First-principles data

Crystal & Space group & System & experiment & Theory & Remark & Surface formation energy [J/m^2] \\
\hline
Ga2PSb & P3m1 & (11-20) surface, 6.1 Å film & - & LDA & - & 0.6 \\
Al1 Ga1 Ir1 Ru1 & P4mm & (1 1 0) slab, 4.2 Å film & - & MS2 & doubtful: it includes the strain energy of another functional's geometry & 2.5 \\
AgO & P21/c & (001) surface, 10.7 Å film & - & r²SCAN & - & 1.0 \\
Nb3 Ta1 & Fm-3m & (1 1 0) slab, 4.7 Å film & - & PBE & - & 2.2 \\
ScVSi4 & F222 & (110) surface, 8.3 Å film & - & PBE & doubtful: it includes the strain energy of another functional's geometry & 1.8 \\
GaAlB2N4 & Cm & (010) surface, 4.2 Å film & - & PET-OMat-S+D3(BJ) (machine-learned potential) & - & 1.8 \\
Al1 Ba1 Si1 & P-6m2 & (11-20) slab, 8.6 Å film & - & LDA & doubtful: it includes the strain energy of another functional's geometry & 1.0 \\
Ir1 Ni3 & R-3m & (11-20) slab, 5.2 Å film & - & PBE & - & 2.4 \\
heazlewoodite (Ni$_{3}$S$_{2}$) & - & (0001) slab, 7.0 Å film & - & PET-MAD-S 1.6 (machine-learned potential) & - & 1.3 \\
Ge2 Si2 Ti1 W1 & F222 & (1 1 0) slab, 8.2 Å film & - & r²SCAN & doubtful: it includes the strain energy of another functional's geometry & 1.9 \\
Al2 Ge1 Si1 Y2 & Amm2 & (0 1 0) slab, 8.0 Å film & - & SevenNet-0 (machine-learned potential) & - & 1.1 \\
Ta3Mo3N4 & P4mm & (110) surface, 8.6 Å film & - & PET-OMat-S (machine-learned potential) & - & 1.8 \\
vacancy-ordered double perovskite Cs$_{2}$SnCl$_{6}$ & - & (1 1 1) slab, 6.2 Å film & - & PBE & - & 0.1 \\
vacancy-ordered double perovskite Rb$_{2}$TiCl$_{6}$ & Fm-3m & (1 1 1) slab, 17.7 Å film & - & WC & - & 0.1 \\
Co1 Cu1 Ni1 & Imm2 & (0 1 0) slab, 3.5 Å film & - & PBE & doubtful: it includes the strain energy of another functional's geometry & 2.4 \\
Al4 Ga1 Sb5 & Imm2 & (1 0 0) slab, 8.7 Å film & - & PBE & doubtful: it includes the strain energy of another functional's geometry & 0.5 \\
Tl3Br2I & P-6m2 & (11-20) surface, 9.1 Å film & - & PET-MAD-S 1.6 (machine-learned potential) & - & 0.1 \\
wurtzite GaAs & - & (11-20) slab, 12.0 Å film & GaAs (zinc-blende, F-43m): surface energy = 0.86 J/m² ((110) face) & PBE & doubtful: it includes the strain energy of another functional's geometry & 0.5 \\
L10 NiFe & - & (1 0 1) slab, 12.3 Å film & - & r²SCAN+rVV10 & doubtful: it includes the strain energy of another functional's geometry & 2.7 \\
Co8 Nb3 & C2/m & (1 0 0) slab, 4.0 Å film & - & PBE & - & 2.5 \\
In3Ga2P4As & Imm2 & (010) surface, 4.1 Å film & - & r²SCAN & doubtful: it includes the strain energy of another functional's geometry & 0.6 \\
Ge1 Mo1 Si1 & Cmmm & (1 0 0) slab, 7.0 Å film & - & PBE & - & 1.8 \\
HfTiO4 & P21/c & (001) surface, 5.2 Å film & - & PBE & - & 1.0 \\
Ge2 Ni1 Pt1 & Pmc2$_{1}$ & (0 1 0) slab, 18.2 Å film & - & PBEsol & doubtful: it includes the strain energy of another functional's geometry & 1.9 \\